DFT results

1. free-standing (011) slab of polar orthorhombic (Pca21) Hf$_{0.5}$Zr$_{0.5}$O$_2$ with 8 cation layers, polar c axis, alternating Hf and Zr planes, 1 O per 37 Å² cell on each surface replaced by 2 F apiece, surfaces labeled by the as-cut polarization: r2SCAN+rVV10 (remark: not checked against measurements; the film left that phase as it relaxed, and what it became depends on the search) mean cation Bader charge in cation layer 7 (counted from the polarization's positive face) 2.68 e, mean cation Bader charge in cation layer 8 (counted from the polarization's positive face) 2.65 e